h-BN, V(B) defect by r²SCAN+rVV10 with HSE06 band edges => unpaired electrons (charge +2) 1, unpaired electrons (charge +1) 0.00, unpaired electrons (charge 0) 1, unpaired electrons (charge -1) 2, unpaired electrons (charge -2) 1, unpaired electrons (charge -3) 0.00
wolframite-type InVO4 (P2/c), O vacancy, site 4g at 0.29 0.4 0.04 by r²SCAN with HSE06 band edges (remark: further charges may be stable) => unpaired electrons (charge +2) 0.00, unpaired electrons (charge +1) 1, unpaired electrons (charge 0) 0.00
BiInTeS2 (#11), Sn(In) defect by r²SCAN+rVV10 with HSE06 band edges => unpaired electrons (charge +1) 0.00, unpaired electrons (charge 0) 1
AgNb3O8 (#72), Nb(Ag) defect by r²SCAN with HSE06 band edges (remark: further charges may be stable) => unpaired electrons (charge +4) 0.00, unpaired electrons (charge +3) 1
HgGa4P4Se (R3m), P vacancy, site 3a at 0 0 0.05 by r²SCAN with HSE06 band edges (remark: further charges may be stable) => unpaired electrons (charge +1) 0.00, unpaired electrons (charge 0) 1, unpaired electrons (charge -1) 0.00, unpaired electrons (charge -2) 1, unpaired electrons (charge -3) 0.00
GeIrSe (#4), H(i) defect by r²SCAN with HSE06 band edges (remark: further charges may be stable) => unpaired electrons (charge +1) 0.00, unpaired electrons (charge 0) 1
MgMoN2 (#194), V(N) defect by r²SCAN with HSE06 band edges => unpaired electrons (charge +1) 0.00, unpaired electrons (charge 0) 1, unpaired electrons (charge -1) 2
YB3O6 (#72), V(O) defect, Wyckoff site 16k, x = 0.15, y = 0.4, z = 0.15 by r²SCAN with HSE06 band edges => unpaired electrons (charge +2) 0.00, unpaired electrons (charge 0) 0.00, unpaired electrons (charge -1) 1, unpaired electrons (charge -2) 0.00
CsYCdSe3 (#63), Cd(Y) defect by r²SCAN+rVV10 with HSE06 band edges => unpaired electrons (charge +1) 0.00, unpaired electrons (charge 0) 1, unpaired electrons (charge -1) 0.00
Ba2Sn (#62), C(Sn) defect by r²SCAN with HSE06 band edges => unpaired electrons (charge +2) 2, unpaired electrons (charge 0) 0.00
Ba2MgMoO6 (#225), Mg(Mo) defect by r²SCAN with HSE06 band edges => unpaired electrons (charge +1) 5, unpaired electrons (charge 0) 4, unpaired electrons (charge -1) 3, unpaired electrons (charge -2) 2, unpaired electrons (charge -3) 1, unpaired electrons (charge -4) 0.00
ordered SiSe0.5S1.5 (#8), Se(S) defect, Wyckoff position 2a (0.62, 0, 0.32) by r²SCAN+rVV10 with HSE06 band edges => unpaired electrons (charge +1) 1, unpaired electrons (charge 0) 0.00